Fe0.5Ga1.5O3 in R-3c, random alloy by r²SCAN+U → ΔHf -2.0 eV atom⁻¹
rock-salt SrS in Fm-3m, (210) surface, ending in half a plane of SrS over SrS by r²SCAN+rVV10 → energy of occupied surface states above the valence band maximum 0.32 eV, mean of the two principal surface stresses (tension positive) 0.6 N/m
SrGaAlS4 in P4/nbm, N on S's site, in the growth that favours it most by r²SCAN with HSE06 band edges (remark: further charges may be stable) → defect formation energy at the valence band maximum (q = +2) 2.06 eV, defect formation energy at the valence band maximum (q = +1) 2.78 eV, defect formation energy at the valence band maximum (q = 0) 3.39 eV, defect formation energy at the valence band maximum (q = -1) 4.81 eV
GePO3F in P21/c by HSE06 → calculated 1L band gap 5.77 eV
orthorhombic Zr4N in No. 64, (010)-oriented surface, Zr-terminated, with Zr and N beneath by r²SCAN → mean of the two principal surface stresses (tension positive) 0.9 N/m
monoclinic UO5Se in No. 11, (101)-oriented surface, terminated by 2 O, with 2 O and O beneath by r²SCAN+rVV10 → outward displacement of the outermost O atoms relative to the slab centre 0.18 Å
hexagonal ordered W0.25Mo0.75Se2 in No. 187, neutral Se vacancy (V_Se), Wyckoff position 2h (1/3, 2/3, 0.44), Se-rich limit by r²SCAN+rVV10 → E_f 3.1 eV
tetragonal Ta2MgO6 in No. 136, Al substituting for Mg (Al_Mg), defect formation energy minimized over growth conditions by r²SCAN with HSE06 band edges (remark: further charges may be stable) → defect formation energy at the valence band maximum (q = +1) -3.40 eV, defect formation energy at the valence band maximum (q = 0) 0.42 eV
ZnSe, Se vacancy next to Al substituting for Zn (V_Se–Al_Zn) by r²SCAN → metastable (3+/2+) thermodynamic transition level above the valence band edge 0.44 eV, metastable (2+/+) thermodynamic transition level above the valence band edge 0.37 eV
beta-Ga2Se3, Si substituting for Ga (Si_Ga), 4a position with (x, y, z) = (0, 0.09, 0) by HSE06 → (+/-) thermodynamic transition level above the valence band edge 1.87 eV, (+/-) thermodynamic transition level below the conduction band edge 0.24 eV
orthorhombic Hf3O3N2 in No. 63, O antisite on the N site (O_N) by r²SCAN with HSE06 band edges (remark: further charges may be stable) → unpaired-spin count for q = +1 0.00, unpaired-spin count for q = 0 1
NiWxMo1−xO4 (x = 0.25) in No. 13, random mixed crystal by HSE06 → calculated electronic band gap 3.4 eV
Pb2(BO3)Br in P321, F on O's site, in the growth that favours it most by r²SCAN with HSE06 band edges (remark: further charges may be stable) → defect formation energy at the valence band maximum (q = +1) -1.25 eV, defect formation energy at the valence band maximum (q = 0) 2.18 eV, defect formation energy at the valence band maximum (q = -1) 5.47 eV
monoclinic MgTeO4 in No. 13, Cl substituting for O (Cl_O), Wyckoff 4g, x = 0.24, y = 0.12, z = 0.59, equilibrium with the decomposition phases by r²SCAN with HSE06 band edges (remark: further charges may be stable) → defect formation energy at the valence band maximum (q = +1) 0.71 eV, defect formation energy at the valence band maximum (q = -1) 7.58 eV
zinc-blende BN, C substituting for B next to C substituting for B (C_B–C_B) by HSE06 → metastable (-/2-) thermodynamic transition level above the valence band edge 5.11 eV, metastable (-/2-) thermodynamic transition level below the conduction band edge 0.69 eV, metastable (2-/3-) thermodynamic transition level above the valence band edge 5.76 eV, metastable (2-/3-) thermodynamic transition level below the conduction band edge 0.03 eV
hexagonal AgSrP in No. 194, S substituting for P (S_P), defect formation energy minimized over growth conditions by r²SCAN with HSE06 band edges → E_form (EF at midgap) 1.97 eV